First-principles data

ordered W0.5Mo0.5STe in #156 by DFT-LDA (remark: doubtful: it includes the strain energy of another functional's geometry) => enthalpy of formation -0.53 eV atom⁻¹
ordered AgTa0.5Nb0.5O3 in #38 by DFT-LDA => enthalpy of formation -2.09 eV atom⁻¹
Pt2Fe9Ge in #65 by PET-OMat-S (machine-learned potential) => enthalpy of formation -0.08 eV atom⁻¹
molybdenum dioxide in #227 by rev-vdW-DF2 => enthalpy of formation -1.75 eV atom⁻¹; vs expt.: MoO2 (P21/c): formation enthalpy = -588 kJ/mol (298 K)
Ba3HfPb2O9 in P4/mmm by LAK (remark: doubtful: it includes the strain energy of another functional's geometry) => enthalpy of formation -2.56 eV atom⁻¹
TaSi3Ge4 in #38 by LAK (remark: doubtful: it includes the strain energy of another functional's geometry) => enthalpy of formation 0.41 eV atom⁻¹
ZnSn3O4 in #25 by PBE+D3(BJ) => enthalpy of formation -1.26 eV atom⁻¹
Ni3PtRu4 in #123 by GGA-PBEsol => enthalpy of formation 0.14 eV atom⁻¹
VInTe4 in #187 by vdW-DF-cx (remark: doubtful: it includes the strain energy of another functional's geometry) => enthalpy of formation -0.08 eV atom⁻¹
CdGeSi2O7 in #5 by r2SCAN meta-GGA (remark: doubtful: it includes the strain energy of another functional's geometry) => enthalpy of formation -2.36 eV atom⁻¹
GaAuS2 in #12 by MACE-MPA-0 (machine-learned potential) => enthalpy of formation -0.20 eV atom⁻¹
Zr3NbN4 in Imma by MACE-MPA-0 (machine-learned potential) => enthalpy of formation -1.55 eV atom⁻¹
ordered Cd0.25Hg0.5Zn0.25Te in #25 by rev-vdW-DF2 => enthalpy of formation -0.22 eV atom⁻¹
Ti2ZrPb3O9 in #6 by SevenNet-l3i5+D3(BJ) (machine-learned potential) => enthalpy of formation -2.40 eV atom⁻¹
MoSnS4 in #10 by DFT-LDA (remark: doubtful: it includes the strain energy of another functional's geometry) => enthalpy of formation -0.56 eV atom⁻¹
PbGeAs2 in #160 by SevenNet-l3i5 (machine-learned potential) (remark: doubtful: it includes the strain energy of another functional's geometry) => enthalpy of formation 0.03 eV atom⁻¹
PbSi3C4 in P3m1 by PBEsol+SOC (remark: doubtful: it includes the strain energy of another functional's geometry) => enthalpy of formation 0.39 eV atom⁻¹
In2MgN2F2 in #216 by SevenNet-0 (machine-learned potential) => enthalpy of formation -0.91 eV atom⁻¹
GaCu2Sr in #166 by GGA-PBEsol => enthalpy of formation -0.25 eV atom⁻¹
Al2PAs in R3m by PET-MAD-S 1.6 (machine-learned potential) => enthalpy of formation -0.67 eV atom⁻¹
InGa3Te4 in P3m1 by GGA-PBEsol (remark: doubtful: it includes the strain energy of another functional's geometry) => enthalpy of formation -0.29 eV atom⁻¹
ordered Mg0.5Zn0.5Se in #156 by GGA-PBE => enthalpy of formation -0.97 eV atom⁻¹
CuLi4F5 in #139 by SevenNet-l3i5 (machine-learned potential) => enthalpy of formation -2.52 eV atom⁻¹
ordered MoS1.5Te0.5 in #164 by PBE+D3(BJ) => enthalpy of formation -0.77 eV atom⁻¹